compound; system; method; remark; result
near-interface In vacancy at Al2O3 on cation-terminated In0.5Ga0.5As(001); 6.4 Å into the In0.5Ga0.5As from interface 2, the lower cation-terminated (001) face of In0.5Ga0.5As against Al2O3, at a site bonded to 4 As; HISS; "one site in one model; the defect moves or rebonds away from this site; the same calculation in HSE06 missed its lab check"; "Et − Ev (+3/+1), In0.5Ga0.5As 0.38 eV; Et − Ev (+1/-2), In0.5Ga0.5As 0.58 eV"
In vacancy near the interface of pseudomorphic In0.5Ga0.5As on InP(001); 5.1 Å into the In0.5Ga0.5As from interface 1, site bonded to 4 As; TASK; "one site in one model; the defect moves or rebonds away from this site; not converged with the cell's size; the same calculation in HSE06 missed its lab check"; Et − Ev (+1/-2), In0.5Ga0.5As 0.30 eV
As vacancy near the interface of pseudomorphic In0.5Al0.5As on In0.5Ga0.5As(001); depth in In0.5Al0.5As = 5.1 Å relative to interface 1, first-shell neighbours 2×Al, 2×In; TASK; "one site in one model; one charge is only metastable; the defect moves or rebonds away from this site; includes a wider rearrangement of the stack; not converged with the cell's size; the same calculation in HSE06 missed its lab check"; Et − Ev (-2/-3), In0.5Ga0.5As 1.09 eV